Computed values

Crystal  Symmetry  Case  expt.  Method  Remark  Computed energy gap [eV]
Ge2Bi2Te5  Cm  +0.75% uniaxial strain along [100]  -  HSE06@PBE  -  0.43
InGaScAlS6  R3, rhombohedral  -  -  DFT (PBE)  -  1.28
Si11C  Pm, monoclinic  +1% biaxial strain in the (001) plane  -  GFN1-xTB (tight binding)  doubtful: so small a gap may close between the k-points  0.03
SiO2  P6_422, hexagonal  +0.75% uniaxial strain along [1-100]  unstrained SiO2 (phase not stated): band gap = 8.95 eV  HSE06@PBE  -  7.44
Al2PAs  P3m1, trigonal  +2.4% shear strain between [1-100] and [0001]  -  GW (G₀W₀@LDA)  -  2.18
CsBiF6  R-3, rhombohedral  +1% biaxial strain in the (0001) plane, other dimensions held  -  HSE06@PBE  -  5.06
Sn5S2Se3  R-3m, rhombohedral  -1% uniaxial strain along [100]  -  HSE06 hybrid DFT  doubtful: the step to a band edge, which was taken from another method's bands, may not hold here  0.00
SnGeSi2O8  Immm, orthorhombic  -  -  PBE+U  -  2.54